First-principles data

| compound | space group | system | method | calculated band gap [eV] | experimental value |
|---|---|---|---|---|---|
| cubic MnAl | #221 | - | r²SCAN-L | 0.00 | - |
| orthorhombic MgAl2O4 | #63 | +3.6% (001) biaxial strain | BLYP | 4.75 | - |
| Pb2H2Cl4 | P21/c | - | hybrid DFT (HSE06) | 1.43 | - |
| tetragonal Rb2CaMgSb2 | #115 | ε_[001] = +1%, uniaxial | SCAN0 | 2.63 | - |
| orthorhombic PdCo2PtGe2 | #38 | at 4.5 GPa | hybrid DFT (HSE06) | 0.00 | - |
| rhombohedral ordered GeS0.25Se0.5Te0.25 | #160 | - | hybrid DFT (HSE06) | 0.56 | - |
| monoclinic Cs2KHTe2O8 | #12 | - | r²SCAN+D3(BJ)-ATM | 3.49 | - |
| rhombohedral ordered Mg0.5Zn0.5Al2Se4 | #160 | - | r²SCAN50 | 4.24 | - |
| orthorhombic Pb3SSeTe | #44 | - | DFT-PBEsol | 0.15 | - |
| cubic CsTlNaYCl6 | #216 | - | DFT-PBEsol | 4.21 | - |
| cubic MoPt3 | #221 | -1.5% (001) biaxial strain | hybrid DFT (HSE06) | 0.00 | - |
| rhombohedral As2S2Se | #166 | +1.5% (0001) biaxial strain | HSE06+D3 | 1.14 | unstrained As2S2Se (amorphous): optical gap 1.79 eV (298 K, photon energy where absorption coefficient is about 8 cm-1, optical transmission) |
| In3Ga3PSb5 | Pmm2 | -3.6% biaxial strain in the (001) plane | hybrid DFT (HSE06) | 0.00 | - |
| cubic NaLuRhSb | #215 | - | DFT-PBEsol | 0.00 | - |
| monoclinic C3H9Br2IS | #15 | at 4 GPa | GLLB-SC | 3.88 | - |
| La3NbO7 | Cmcm | +1.6% uniaxial strain along [010] | DFT (r2SCAN) | 3.37 | unstrained La3NbO7 (phase not stated): band gap 3.9 eV (powder) |